DFT results

r²SCAN+D3(BJ) gives MgLaAg<sub>2</sub>Hg<sub>2</sub> (space group #164) a density of states within about 0.2 eV of the Fermi level of 0.610 states/eV per atom.

optB88-vdW predicts that TaTiVN<sub>3</sub> (space group #174) has a density of states within about 0.2 eV of the Fermi level of 0.264 states/eV per atom.